DFT results

## PtGe5As2 (space group P-1), (-111) surface
r2SCAN+rVV10 results
work function φ: 5.0 eV

## Ga2 Zr1 (space group #65), (100) facet
DFT-r2SCAN results
work function φ: 3.9 eV

## Nb1 Sb1 Ta1 (space group #129), (001) facet
DFT-r2SCAN results
work function φ: 4.6 eV

## S14 Se12 Ti13 (space group #164), (0001) facet
DFT (LDA) results
work function φ: 6.2 eV